Within transition-state theory on r²SCAN+rVV10 (no better than guessing on published processes), the initial uptake of bis(cyclopentadienyl)ruthenium after the inhibitor ethanol (100 Pa; a full layer wherever it stays) on adsorbate-free TiN(100) versus a-Si3N4 with coverages of 4.3 NH2 nm⁻² and 4.3 NH nm⁻² (partial pressure of the precursor: 10 Pa) (remark: this method missed its lab check on sticking probabilities; first steps on ideal surfaces, not a film's selectivity; one patch of a glass that a learned potential made; the slab has a lower form; this approach missed its lab check on selectivity; uptake on Si3N4 is rough; uptake on TiN(100) may be too low) is found to have a log10(rate on TiN(100) / rate on Si3N4) at 150 °C of -8.0, a log10(rate on TiN(100) / rate on Si3N4) at 250 °C of -6.3 and a log10(rate on TiN(100) / rate on Si3N4) at 350 °C of -5.1.